Computed values

TlBiCuCl6 [C2, No. 5]
functional: r²SCAN+rVV10 shifted to the HSE06 gap
static refractive index n(0): 2.01
electronic dielectric constant: 4.03
optical constant n at 589 nm: 2.29
static electronic birefringence: 0.154
Δn(589 nm): 0.460
direct optical absorption onset E_onset at 1 μm⁻¹: 2.23 eV